Ru_i in amorphous CaMgSi$_2$O$_6$, charge +4, mean over cells' lowest sites | r2SCAN meta-GGA (remark: this method missed its lab check; a learned potential made the glass) | minimum interatomic distance to Ru: 1.93 angstrom
cubic molybdenum (Im$\bar{3}$m), Ru_Mo at a ⟨100⟩-type edge dislocation, Burgers vector ⟨100⟩, line along ⟨011⟩, glide plane (011), one defect per 8.9 Å of line | DFT (PBEsol) | distance between Ru and its closest neighboring atom at the core: 2.52 angstrom | Löwdin charge on Ru at the dislocation core: 0.11 e | distance from the dislocation core center to the most stable site: 1.7 angstrom | Voronoi excess volume of its most favourable core site before segregation: -6.2 %